formula	space group	system	method	remark	result
SnSb2	P-3m1	-	DFT-PBEsol	-	magnetic moment per atom 0.00 Bohr magnetons per atom
La3Cu3BiSb3	R3c	(41-50) surface	DFT (r2SCAN)	may be polar	surface energy 1.03 J/m2
MgGa<sub>2</sub>O<sub>4</sub>	P4<sub>1</sub>22	-	DFT (r2SCAN)	-	formation energy per atom -2.39 eV atom⁻¹
WRu<sub>2</sub>	Cmcm	-	DFT (r2SCAN)	-	compression modulus 328 GPa
TbSb	Fm-3m	-	r2SCAN+rVV10	-	formation energy per atom -1.41 eV atom⁻¹
Ca3CdO4	R-3m	-	DFT (r2SCAN)	-	shear modulus 69 GPa; Young's modulus (Y) 175 GPa
Sb3O3(BO3)	P21	-	hybrid DFT (HSE06)	-	theoretical band-gap energy 3.74 eV
Be<sub>2</sub>BPN<sub>4</sub>	Pc	-	Boltzmann equation in the hybrid HSE06	-	relative coherence contribution to the lattice thermal conductivity at 300 K (BTE, HSE06) 0.07 %; lattice thermal conductivity anisotropy ratio κ<sub>max</sub>/κ<sub>min</sub> at 300 K (BTE, HSE06) 1.11; lattice thermal conductivity along the least conductive direction at 300 K (BTE, HSE06) 215.26 W/(m·K); average phonon linewidth as a percentage of frequency at 300 K from a BTE calculation at the HSE06 level 0.11 %; orientation-averaged phonon thermal conductivity at 300 K calculated with the HSE06 hybrid functional 225.7 W/(m·K)